Calculated properties

With HSE06 hybrid DFT, we obtain for the F_i-Ti_Hf complex in monoclinic HfO2 (remark: the host may rearrange around Ti_Hf–F_i(0); Ti_Hf–F_i can rearrange into a lower defect; F_i(+1) can rearrange into a lower defect; F_i can rearrange into a lower defect) a pairing energy (Fermi level at the host's own trapped hole's level, positive if bound) of -0.39 eV. With HSE06 hybrid DFT, we obtain for the V_O-Ga_Zr complex in monoclinic ZrO2 (P2_1/c) a pairing energy (Ga_Zr[0] + V_O[2+] ⇌ (Ga_Zr–V_O)[2+], positive if bound) of 0.89 eV, a pairing energy (Ga_Zr[-] + V_O[2+] ⇌ (Ga_Zr–V_O)[+], positive if bound) of 1.20 eV, a pairing energy (Ga_Zr[-] + V_O[0] ⇌ (Ga_Zr–V_O)[-], positive if bound) of 1.41 eV, a pairing energy (Ga_Zr[-] + V_O[-] ⇌ (Ga_Zr–V_O)[2-], positive if bound) of 1.33 eV and a pairing energy (Ga_Zr[-] + V_O[-] + e⁻ ⇌ (Ga_Zr–V_O)[3-], positive if bound) of 1.37 eV.